compound	space group	system	functional	remark	result
LaPdMnGe2	I-4m2	at 5 GPa	r2SCAN	-	average DOS within approximately ±0.2 eV of the Fermi level 0.308 states/eV per atom; electron spin polarization in an energy window around EF 12.99 %; highest spin moment of any atom 3.899 μB
Ag2GeS2Te	Cmc21	+3% shear strain between [010] and [001]	PBEsol+D3(BJ)	-	strain energy Es 0.895 meV atom⁻¹; shear stress σs 0.397 GPa
MnHfN2	P3m1	on the lattice of ZnHfN2	PBEsol	-	wavenumber of the lowest-lying optical phonon at the Brillouin zone centre (negative if imaginary) 98.76 1/cm
Ru2AlSn	P4/mmm, no. 123	-	PBEsol	-	B0 215 GPa
Zr3In2Si	P4/mmm, no. 123	-	HSEsol	-	average DOS within approximately ±0.2 eV of the Fermi level 0.456 states/eV per atom
Ru3PtAl4	Pmmm, no. 47	-	optB86b-vdW	doubtful: it includes the strain energy of another functional's geometry	formation enthalpy -0.8 eV/atom
ordered MoSi0.5Ge0.5	Amm2, no. 38	-	HSE06	doubtful	average electron speed at the Fermi level 3.684 10⁵ m/s
ordered MgHf0.5Ti0.5O3	R3, no. 146	-	r2SCAN	doubtful	electron effective mass m* 3.08 m₀
CaO4Br2	Ccce, no. 68	-	HSE06+D3	-	V/N 16 Å3/atom
Li2NbBiO6	R-3	-	PBEsol	without LO-TO splitting	highest phonon wavenumber at q = 0 (without LO–TO splitting) 752 1/cm
CuIn3As2S2	P-4m2, no. 115	-	r2SCAN+SOC	-	formation enthalpy -0.5 eV/atom
ordered Ti2Ni2InSb0.5P0.5	I-4, no. 82	-	HSE06	-	theoretical electronic band gap 0.6 eV
AlGaSb2O8	P2	-1% biaxial strain in the (001) plane	HSE06+BSE	-	RI at 589 nm (incl. excitons) 2.024
RuNiGe2	P4/mmm, no. 123	-	HSE06	-	formation enthalpy -0.2 eV/atom
strontium orthostannate (Sr2SnO4)	Cmce, no. 64	-	MACE-MPA-0 (machine-learned potential)	-	formation enthalpy -2.5 eV/atom
Mg7Ga	Fm-3m, no. 225	-	r2SCAN	-	electron-phonon interaction constant lambda 0.411; mean free path le of conduction electrons at 300 K 13.39 nm
gallium niobate (GaNbO4)	F-43m, no. 216	-	r2SCAN	doubtful	electron effective mass m* 0.81 m₀
Al5As2Bi3	R3m, no. 160	-	MN15	-	theoretical electronic band gap 1.5 eV
Ba3Sc4O9	R-3, no. 148	-	PBEsol	-	wavenumber of the lowest-lying optical phonon at the Brillouin zone centre (negative if imaginary) 52.58 1/cm
Sr2Ti2SnO8	C2/m, no. 12	-	HSE06	-	formation enthalpy -2.9 eV/atom
ordered In0.25Ga0.5Al0.25As	I-42m, no. 121	-	PBEsol	without LO-TO splitting	highest phonon wavenumber at q = 0 (without LO–TO splitting) 363 1/cm
RaBaSrSe3	C2/m, no. 12	-	r2SCAN	-	hole effective mass (harmonic mean over directions) 0.515 m₀; highest phonon frequency at q = 0 for the cell used in the calculation 165.0 1/cm; mixing energy relative to RaSr2Se3 and RaBa2Se3 in the P-3m1 structure 11.12 meV atom⁻¹
TaMo8	I4/mmm, no. 139	under 4.5 GPa pressure	r2SCAN	-	(V − V0)/V0 -1.617 %
LaCo2In2B	P4/mmm, no. 123	-	PET-OMat-S (machine-learned potential)	-	V/N 18 Å3/atom